{"formula": "Sr3Mg2", "sg": "P4/mmm", "case": "neutral strontium vacancy (site 4 of 4), 40-atom simulation cell, Mg-rich chemical potentials", "xc": "r2SCAN meta-GGA", "defect formation energy [eV]": 1.43}
{"formula": "Cd5Zn3Se2Te6", "sg": "R3m", "case": "neutral cadmium vacancy (site 1 of 5), 48-atom cell, μ_i = μ_i(pure element)", "xc": "MACE-MPA-0+D3(BJ) (machine-learned potential)", "defect formation energy [eV]": 1.44}
{"formula": "Ag5Al", "sg": "P4/mmm", "case": "neutral silver vacancy (site 3 of 3), 24-atom simulation cell, Ag-rich chemical potentials", "xc": "r2SCAN meta-GGA", "defect formation energy [eV]": 0.86}
{"formula": "ZrNbRu2", "sg": "P4/mmm", "case": "neutral antisite niobium on the zirconium sublattice, 32-atom cell, μ_i = μ_i(pure element)", "xc": "r²SCAN+SOC", "remark": "doubtful: it includes the strain energy of another functional's geometry", "defect formation energy [eV]": 1.00}
{"formula": "MnTe2", "sg": "Cmcm", "case": "neutral manganese vacancy, 24-atom simulation cell, Te-rich chemical potentials", "xc": "rVV10", "defect formation energy [eV]": 0.62}
{"formula": "ordered In0.625Al0.375As", "sg": "Pm", "case": "neutral aluminum vacancy (site 3 of 3), 32-atom cell, μ_i = μ_i(pure element)", "xc": "DFT (PBEsol)", "defect formation energy [eV]": 3.54}
{"formula": "Ga3Al3PAs5", "sg": "P1", "case": "neutral aluminum vacancy (site 1 of 3), 24-atom cell, μ_i = μ_i(pure element)", "xc": "DFT-LDA", "remark": "doubtful: it includes the strain energy of another functional's geometry", "defect formation energy [eV]": 4.23}
{"formula": "LaGaAl3", "sg": "I4mm", "case": "neutral antisite lanthanum on the aluminum sublattice (4-fold site), 45-atom cell, μ_i = μ_i(pure element)", "xc": "HSE06 hybrid DFT", "remark": "doubtful: it includes the strain energy of another functional's geometry", "defect formation energy [eV]": 1.67}
{"formula": "BaMoO3", "sg": "P63/mmc", "case": "neutral Ba vacancy (site 1 of 2), 40-atom cell, from the pure elements", "xc": "HSE06 hybrid DFT", "remark": "doubtful: it includes the strain energy of another functional's geometry", "defect formation energy [eV]": 4.52}
{"formula": "InGa3P3As", "sg": "Amm2", "case": "neutral As vacancy, 32-atom cell, from the pure elements", "xc": "r²SCAN+D4", "defect formation energy [eV]": 3.91}
{"formula": "Mg4RhAu2Ag", "sg": "R-3m", "case": "neutral gold vacancy, 32-atom cell, μ_i = μ_i(pure element)", "xc": "TPSS", "remark": "doubtful: it includes the strain energy of another functional's geometry", "defect formation energy [eV]": 1.70}
{"formula": "BaFeSi3", "sg": "I4mm", "case": "neutral Fe vacancy, 25-atom cell, from the pure elements", "xc": "HSE06 hybrid DFT", "remark": "doubtful: it includes the strain energy of another functional's geometry", "defect formation energy [eV]": -2.73}
{"formula": "SrRh6SbAs3", "sg": "P-6m2", "case": "neutral rhodium vacancy (11-fold site), 33-atom cell, μ_i = μ_i(pure element)", "xc": "DFT (PBEsol)", "defect formation energy [eV]": 0.99}
{"formula": "TaW5Mo4", "sg": "P4/mmm", "case": "neutral tungsten vacancy (site 2 of 3), 40-atom cell, μ_i = μ_i(pure element)", "xc": "r2SCAN meta-GGA", "defect formation energy [eV]": 3.58}
{"formula": "V3WAl2C2", "sg": "P3m1", "case": "neutral antisite tungsten on the aluminum sublattice (next to 6 Al and 6 V), 32-atom cell, μ_i = μ_i(pure element)", "xc": "MACE-MPA-0 (machine-learned potential)", "defect formation energy [eV]": 0.95}
{"formula": "IrPd3Al4", "sg": "R3", "case": "neutral aluminum vacancy (next to 6 Al, 1 Ir and 6 Pd), 32-atom cell, μ_i = μ_i(pure element)", "xc": "BEEF-vdW", "remark": "doubtful: it includes the strain energy of another functional's geometry", "defect formation energy [eV]": 2.26}
{"formula": "KVS2O8", "sg": "C2/m", "case": "neutral oxygen vacancy (site 3 of 3), 36-atom cell, μ_i = μ_i(pure element)", "xc": "r²SCAN+D3(BJ)", "remark": "doubtful: it includes the strain energy of another functional's geometry", "defect formation energy [eV]": 3.31}
{"formula": "SrAg5", "sg": "F-43m", "case": "neutral silver vacancy (6-fold site), 24-atom simulation cell, Ag-rich chemical potentials", "xc": "MACE-MPA-0 (machine-learned potential)", "defect formation energy [eV]": 0.63}
{"formula": "Y6NiIn2", "sg": "P-62m", "case": "neutral yttrium vacancy (14-fold site), 27-atom cell, μ_i = μ_i(pure element)", "xc": "r2SCAN meta-GGA", "defect formation energy [eV]": 2.09}
{"formula": "Ba2ScHfO6", "sg": "Fm-3m", "case": "neutral antisite scandium on the barium sublattice, 30-atom cell, μ_i = μ_i(pure element)", "xc": "MACE-MPA-0 (machine-learned potential)", "defect formation energy [eV]": -2.17}
{"formula": "Hf4Zr3C7", "sg": "R-3m", "case": "neutral Zr-on-Hf antisite (site 1 of 2), 42-atom cell, from the pure elements", "xc": "r²SCAN+SOC", "remark": "doubtful: it includes the strain energy of another functional's geometry", "defect formation energy [eV]": 0.16}
{"formula": "TiIrGe", "sg": "Pnma", "case": "neutral interstitial hydrogen atom, 24-atom cell, μ_i = μ_i(pure element)", "xc": "HSE06 hybrid DFT", "remark": "doubtful: it includes the strain energy of another functional's geometry", "defect formation energy [eV]": 0.24}
{"formula": "RbLiAg2Br4", "sg": "I222", "case": "neutral Br vacancy, 32-atom cell, from the pure elements", "xc": "HSE06 hybrid DFT", "remark": "doubtful: it includes the strain energy of another functional's geometry", "defect formation energy [eV]": 3.33}
{"formula": "ScRh4Ga3", "sg": "Pmmm", "case": "neutral rhodium vacancy (next to 4 Ga and 4 Sc), 32-atom cell, μ_i = μ_i(pure element)", "xc": "DFT (PBEsol)", "defect formation energy [eV]": 1.71}
{"formula": "HfTa2Cr8Al", "sg": "P3m1", "case": "neutral tantalum vacancy (next to 3 Al, 12 Cr and 1 Ta), 36-atom cell, μ_i = μ_i(pure element)", "xc": "LAK", "remark": "doubtful: it includes the strain energy of another functional's geometry", "defect formation energy [eV]": 5.45}
{"formula": "Sc8C3NS3", "sg": "R-3m", "case": "neutral C-on-S antisite, 30-atom cell, from the pure elements", "xc": "SevenNet-0 (machine-learned potential)", "defect formation energy [eV]": 3.67}
{"formula": "Y3Ir2In4", "sg": "P-6", "case": "neutral H interstitial, 27-atom cell, from the pure elements", "xc": "r2SCAN meta-GGA", "defect formation energy [eV]": -0.43}
{"formula": "Ta6WC7", "sg": "P-1", "case": "neutral interstitial boron atom, 42-atom cell, μ_i = μ_i(pure element)", "xc": "DFT (PBEsol)", "remark": "doubtful: it relaxed to a cell whose proportions differ from the given one's by over 8%", "defect formation energy [eV]": 2.88}
{"formula": "Ti3AuC", "sg": "Pm-3m", "case": "neutral gold interstitial, 40-atom cell, μ_i = μ_i(pure element)", "xc": "HSE06 hybrid DFT", "remark": "doubtful: it includes the strain energy of another functional's geometry", "defect formation energy [eV]": 4.29}
{"formula": "WMo3S2Te6", "sg": "Pmm2", "case": "neutral antisite sulfur on the tellurium sublattice (site 1 of 3), 24-atom cell, μ_i = μ_i(pure element)", "xc": "r²SCAN+rVV10", "defect formation energy [eV]": -1.16}
{"formula": "TaWMo2N4", "sg": "P-3m1", "case": "neutral tantalum vacancy, 32-atom cell, μ_i = μ_i(pure element)", "xc": "PET-OMat-S (machine-learned potential)", "defect formation energy [eV]": 0.55}
{"formula": "Ga6As5Sb", "sg": "Pm", "case": "neutral interstitial copper atom, 48-atom cell, μ_i = μ_i(pure element)", "xc": "DFT (PBEsol)", "remark": "doubtful", "defect formation energy [eV]": 1.50}